| Compound | Symmetry | Functional | Result |
|---|---|---|---|
| YTiCu | P4/nmm | MACE-MPA-0 (machine-learned potential) | Voigt–Reuss–Hill shear modulus 18.74 GPa; isotropic Young's modulus in the Voigt–Reuss–Hill (VRH) scheme 51.27 GPa; second-order elastic constant C11 81.64 GPa; second-order elastic constant C12 67.10 GPa; second-order elastic constant C13 52.35 GPa; second-order elastic constant C33 78.55 GPa |
| intermetallic TiMnIrSn | F4̄3m, #216 | MACE-MPA-0 (machine-learned potential) | Voigt–Reuss–Hill shear modulus 44.83 GPa; isotropic Young's modulus in the Voigt–Reuss–Hill (VRH) scheme 121.7 GPa; second-order elastic constant C11 156.3 GPa; second-order elastic constant C12 134.3 GPa; second-order elastic constant C44 102.6 GPa; Hill-averaged Poisson ratio 0.357 |